{"formula": "single Au atom on freestanding 1H-WSe2 monolayer with two adjacent Se vacancies in the top Se layer", "case": "where it lands from below", "xc": "r2SCAN+rVV10", "Bader effective charge of Au, positive for electron loss [e]": -0.11, "Hirshfeld magnetic moment of Au [μB]": 0.55, "N↑ − N↓ [μB]": 1, "nearest-neighbour Au–Se distance [Å]": 2.81}
{"formula": "rutile TiO2 with 1 Ti replaced by Bi and 1 interstitial hydrogen in a supercell of 8 formula units", "case": "lowest arrangement found, stress-free, space group P1, the ideal rutile cell's axes a ≤ b", "xc": "PBEsol on r2SCAN+rVV10 geometries", "remark": "this method missed its lab check", "a-axis high-frequency permittivity ε∞": 6.57, "ε∞ (E ∥ b)": 6.69, "high-frequency dielectric constant along c": 7.75}
{"formula": "β-silicon nitride", "case": "substitutional boron on the silicon site complexed with substitutional boron on the silicon site, charge -1, spin 1/2, about Cs symmetry, nucleus: N with 3 Si at 1.72 to 1.73 Å, 2.83 Å from the atom with the most spin, mean of 2 alike", "xc": "DD-PBE0 on HSE06 geometries", "¹⁴N Fermi contact hyperfine constant [MHz]": 3.75, "b(¹⁴N) in A∥ = a + 2b [MHz]": 3.08, "¹⁴N quadrupole coupling constant e²qQ/h [MHz]": -1.86, "net unpaired spin inside the atomic Voronoi polyhedron [electrons]": 0.051}
{"formula": "Σ9 (111)/(-1-15)[1-10] asymmetric tilt grain boundary in bcc Nb", "xc": "r²SCAN", "remark": "not checked against measurements", "work of separation of the perfect crystal along the grain boundary planes [J m-2]": 5.07}
{"formula": "gas-phase reaction Ge(iPr-amd)2 + H2O → Ge(OH)(iPr-amd) + HiPr-amd", "case": "iPr-amd: N,N'-diisopropylacetamidinato", "xc": "r2SCAN-D4//PBE0-D3(BJ)", "remark": "not checked against measurements; the reactants first form a complex; the barrier from the reactants' complex may be much higher", "enthalpy of activation at 298 K (one step, relative to separated reactants) [kJ mol⁻¹]": -14.7}
{"formula": "Br atom loss from gas-phase HfCl2Br⁻ to give HfCl2⁻", "xc": "ωB97M-V//ωB97X-D3(BJ)", "remark": "not checked against measurements", "0 K dissociation energy [eV]": 4.37}
{"formula": "(111) surface of cubic bixbyite In2O3, initially clean, following adsorption of 1.7 HF nm⁻²", "case": "1.78 nm² cell", "xc": "HSE06//r2SCAN+rVV10", "E_VBM − E_vac of the slab [eV]": -6.87, "E_CBM − E_vac of the slab [eV]": -4.48}
{"formula": "threefold-coordinated Ga atom with one dangling bond and three N neighbours, near the interface between SiO2 and the polar faces of Al0.25Ga0.75N", "case": "0.6 Å into the Al0.25Ga0.75N from interface 1, the metal face, (0001), of Al0.25Ga0.75N against SiO2, total charge +1, reaction: Ga-H + H on an anion → bare Ga + H2", "xc": "r²SCAN", "remark": "one path at one site in one model; the reactants have a lower arrangement; not checked against measurements", "Ea,fwd [eV]": 0.23, "energy change of the reaction (products minus reactants) [eV]": 0.02}